Simulation summary

We ran r²SCAN on NbMo3B4 (space group Cm, monoclinic) and found that its shear modulus is 203 GPa and its Young's modulus is 500 GPa.

We ran r²SCAN on magnesium sulfate (space group I4_1/a, tetragonal) and found that its shear modulus is 19 GPa and its Young's modulus is 49 GPa.

We ran r2SCAN+rVV10 on gadolinium monoxide (space group P3m1, trigonal) and found that its shear modulus is 39 GPa and its Young's modulus is 104 GPa.

We ran r²SCAN on Na2CeO3 (space group C2/c) and found that its shear modulus is 37 GPa and its Young's modulus is 94 GPa.

We ran r2SCAN+rVV10 on Y6RhTe5 (space group C2/m, monoclinic) and found that its shear modulus is 33 GPa and its Young's modulus is 82 GPa.

When KCu5Si3 (space group Cmcm, orthorhombic) is calculated with r²SCAN, the shear modulus is 45 GPa and the Young's modulus is 117 GPa.

We ran r²SCAN on HfTaB4 (space group R3m, rhombohedral) and found that its shear modulus is 240 GPa and its Young's modulus is 559 GPa.

When Cs3Bi7O9Te3 (space group P-3, trigonal) is calculated with r²SCAN, the shear modulus is 8 GPa and the Young's modulus is 20 GPa.

When MgCd2Se2S (space group Cmc2_1, orthorhombic) is calculated with r2SCAN+rVV10, the shear modulus is 16 GPa and the Young's modulus is 43 GPa.

When YZrN2 (space group R-3m) is calculated with GGA-PBEsol, the shear modulus is 153 GPa and the Young's modulus is 372 GPa.

We ran r²SCAN on BaFe3Si3 (space group P6_3/m, hexagonal) and found that its shear modulus is 18 GPa and its Young's modulus is 47 GPa.

We ran r²SCAN on Ba3Ta4O12 (space group P4/mmm, tetragonal) and found that its shear modulus is 100 GPa and its Young's modulus is 258 GPa.

When RbFe(CO3)(SeO3) (space group R3) is calculated with r2SCAN+U+rVV10, the shear modulus is 26 GPa and the Young's modulus is 65 GPa.

When Na4RuIr3Ge4 (space group P-4m2) is calculated with r²SCAN, the shear modulus is 30 GPa and the Young's modulus is 76 GPa.

When Na2Er2Hg3 (space group I4/mmm, tetragonal) is calculated with r2SCAN+rVV10, the shear modulus is 15 GPa and the Young's modulus is 37 GPa.

When AlZr4N3 (space group P6_3/mmc, hexagonal) is calculated with r²SCAN, the shear modulus is 123 GPa and the Young's modulus is 304 GPa.